Task: estimate the HSEsol result for AlIn₂Sb₃ (No. 119).
Answer: average volume per atom 32.1 Å^3/atom